| compound | case | functional | remark | result |
|---|---|---|---|---|
| (0001)-oriented wurtzite Al0.67Sc0.33N between shorted (111)-oriented platinum electrodes | 8 cation planes thick, ordered alloy with zigzag chains of the rarer cation, fcc Pt strained to fit the film, abrupt single-domain model, with Ru in place of the metal of the electrode's first plane at its top interface | LDA on r2SCAN+rVV10 geometries | not checked against measurements; an electrode reconstructed | Φ_Bn(P↑) − Φ_Bn(P↓), averaged over both interfaces -0.09 eV; energy difference between polarization states (up minus down) 1.39 J m⁻² |
| zero-bias MIM junction of FE Hf0.5Zr0.5O2(001) (Pca2_1) with W(110) on both sides | 8 cation planes thick, ordered alloy, bcc W strained to fit the film, abrupt single-domain model, polarization counted from cubic fluorite, with Mo in place of all the outermost cations and 1 O added for each outermost cation at its top interface | TASK on r2SCAN+rVV10 geometries | not checked against measurements; sensitive to spin | Φ_Bn(P↑) − Φ_Bn(P↓), averaged over both interfaces -0.24 eV |
| shorted capacitor of wurtzite AlN (0001) on Pt(111) and under Ti-ended TiN(111) | 8 cation planes thick, fcc Pt and rock-salt TiN strained to fit the film, abrupt single-domain model | LDA on r2SCAN+rVV10 geometries | not checked against measurements; an electrode reconstructed | Φ_Bn(P↑) − Φ_Bn(P↓), averaged over both interfaces 0.14 eV; energy difference between polarization states (up minus down) 3.26 J m⁻² |